Simulation summary

triclinic KCu₂TeCl₈ (P1̄, triclinic) by HSE06 => calculated least direct gap 0.90 eV, calculated band gap with spin-orbit coupling 0.89 eV
triclinic C₁₁H₁₁NO₅Zn (P1̄, triclinic) by r2SCAN+rVV10 => mean Bader basin volume (N) 11.4 Å³, mean Bader basin volume (H) 6.4 Å³, mean Bader basin volume (Zn) 9.4 Å³, mean Bader basin volume (C) 9.4 Å³, mean Bader basin volume (O) 15.8 Å³
monoclinic Ce₂AtBr₅ (Pm, monoclinic) by r2SCAN+U => net magnetic moment 0.2 μB/atom
orthorhombic La₃Bi₇ (Cmmm, orthorhombic) by r2SCAN+rVV10 => mean Bader charge (La) 1.43 e, mean Bader charge (Bi) -0.61 e
hexagonal Sr₂CuZn₂P₃ (P6₃/mmc, hexagonal) by HSE06 => calculated band gap 0.8 eV
tetragonal Ti₄Ir₅Cu (P4/mmm, tetragonal) by r²SCAN => electrons per atom (filled shells, Ti 3d) 2.8, band centre from the Fermi level (filled shells, Ti 3d) -3.33 eV, electrons per atom (filled shells, Ir 5d) 8.0, band centre from the Fermi level (filled shells, Ir 5d) -3.76 eV, electrons per atom (filled shells, Cu 3d) 9.7, band centre from the Fermi level (filled shells, Cu 3d) -2.92 eV
orthorhombic Ru₄Al₃P (Pmmm, orthorhombic) by r²SCAN => mean Bader basin volume (Ru) 19.2 Å³, mean Bader basin volume (Al) 4.9 Å³, mean Bader basin volume (P) 12.1 Å³
orthorhombic Sc₃PtAg₂ (Cmmm, orthorhombic) by r²SCAN => nearest neighbours (Sc–Pt) 2.79 Å, nearest neighbours (Sc–Ag) 2.89 Å
orthorhombic Ca₂ZnSn (Amm2, orthorhombic) by r²SCAN => absorption of a small sphere in water (400 to 700 nm) 22 μm²/μm³, absorption of a small sphere in water (700 to 1350 nm) 5.8 μm²/μm³
La2YHfP4 (P2/m) by r²SCAN => field gradient Vzz (Y) 0.77 ×10²¹ V/m², field gradient's asymmetry (Y) 0.64, field gradient Vzz (Hf) -3.95 ×10²¹ V/m², field gradient's asymmetry (Hf) 0.46, quadrupole coupling size (Hf) 322 MHz, highest NQR line (Hf) 67.4 MHz
trigonal LaCoIrO₆ (P312, trigonal) by r2SCAN+U shifted to the HSE06 gap => refractive index at long wavelengths 2.59, electronic permittivity 6.73, refractive index at 589 nm 3.42, birefringence at long wavelengths 0.127, birefringence at 589 nm 0.203, onset of direct absorption at 1 per μm 1.76 eV
hexagonal LiMg(NH₃)₂(BH₄)₃ (P6₃/m, hexagonal) by r²SCAN => mean Bader charge (Li) 0.91 e, mean Bader charge (Mg) 1.74 e, mean Bader charge (B) 1.81 e, mean Bader charge (N) -1.27 e, mean Bader charge (H) -0.31 e
rhombohedral Sr₃Ni₂O₆ (R3̄c, rhombohedral) by r2SCAN+U => electrons per atom (filled shells, Ni 3d) 8.1, band centre from the valence band top (filled shells, Ni 3d) -3.27 eV, electrons per atom (filled shells, O 2p) 5.2, band centre from the valence band top (filled shells, O 2p) -2.10 eV
cubic Cs₂AgAsI₆ (Fm3̄m, cubic) by r2SCAN+rVV10 => field gradient Vzz (Cs) 0.00 ×10²¹ V/m², field gradient Vzz (Ag) 0.00 ×10²¹ V/m², field gradient Vzz (As) 0.00 ×10²¹ V/m², field gradient Vzz (I) 60.2 ×10²¹ V/m², field gradient's asymmetry (I) 0.00, quadrupole coupling size (I) 1002 MHz
tetragonal Hf₂VGa₂ (P4/mbm, tetragonal) by r²SCAN => plasma frequency 1.81 eV, rms Fermi velocity 2.61 ×10⁵ m/s, resistivity times mean free path 42.3 ×10⁻¹⁶ Ω m², lowest plasma frequency 1.46 eV, highest plasma frequency 1.96 eV, resistivity times mean free path along best axis 35.3 ×10⁻¹⁶ Ω m²
tetragonal Ir₂MoSi (P4/mmm, tetragonal) by r²SCAN => nearest neighbours (Ir–Si) 2.48 Å, nearest neighbours (Mo–Mo) 2.81 Å